Computed values

At the rev-vdW-DF2//r2SCAN+rVV10 level, the reaction Ru(tmm)(CO)3 → C7H5O3Ru* + H* (by C-H scission; Ru(tmm)(CO)3 = tricarbonyl(trimethylenemethane)ruthenium) at a full inhibitor layer of aniline (bound by aniline → C6H6N* + ½ H2; 2.7 per nm²), less one molecule per cell, on bare W(110) (1.48 nm² cell) (remark: not checked against measurements) shows a transition-state energy (relative to the separated reactants) of -2.21 eV, an activation barrier (from the adsorbed state) of 0.48 eV, a shift of the transition-state energy by the inhibitor (inhibited less uninhibited surface, each at its best site) of 2.79 eV and a reaction energy (from the separated reactants to the adsorbed products) of -3.02 eV.
At the HSE06-D3(BJ)//r2SCAN+rVV10 level, the reaction O-H* + HfCl4 → O-HfCl3* + HCl at a full inhibitor layer of butyl(dimethylamino)dimethylsilane (bound by SiMe2(nBu)(NMe2) + H* → SiC6H15* + C2H7N; 2.5 per nm²), less one molecule per cell, on amorphous HfO2 with 6.7 OH per nm² (1.19 nm² cell) (remark: not checked against measurements; one patch of a glass that a learned potential made) shows a transition-state energy (relative to the separated reactants) of -0.66 eV, an activation barrier (from the adsorbed state) of 1.08 eV, a shift of the transition-state energy by the inhibitor (inhibited less uninhibited surface, each at its best site) of 1.10 eV, a reaction energy (from the separated reactants to the adsorbed products) of -0.81 eV and a reaction energy (from the separated reactants to the separated products) of -0.66 eV.
According to rev-vdW-DF2//r2SCAN+rVV10, the reaction [C11H19O2]* + Ru(EtCp)2 → EtCp* + [C11H19O2]Ru(EtCp)* (Ru(EtCp)2 = bis(ethylcyclopentadienyl)ruthenium) at a full inhibitor layer of 2,2,6,6-tetramethyl-3,5-heptanedione (enol) (bound by Hthd → C11H19O2* + ½ H2; 1.7 per nm²) on bare TiN(100) slab (1.78 nm² supercell) (remark: not checked against measurements; from a constrained structure, not a true saddle; its electronic state is in doubt) has a transition-state energy (relative to the separated reactants) of 5.89 eV and an activation barrier (from the adsorbed state) of 6.51 eV.
At the rev-vdW-DF2//r2SCAN+rVV10 level, the reaction Ru(PhEt)(Et-chd) → Ru(PhEt)* + Et-chd* (Ru(PhEt)(Et-chd) = (1-ethyl-1,4-cyclohexadiene)(ethylbenzene)ruthenium) at a full inhibitor layer of pyridine (bound by pyridine → C5H4N* + ½ H2; 4.7 per nm²), less one molecule per cell, on bare Cu(111) (1.48 nm² cell) (remark: not checked against measurements; a higher saddle may lie on the way; a spectator ligand has slipped on or left its metal; from a constrained structure, not a true saddle; the inhibitors move aside, over an unknown barrier) shows a transition-state energy (relative to the separated reactants) of 2.80 eV, an activation barrier (from the adsorbed state) of 3.61 eV and a shift of the transition-state energy by the inhibitor (inhibited less uninhibited surface, each at its best site) of 2.59 eV.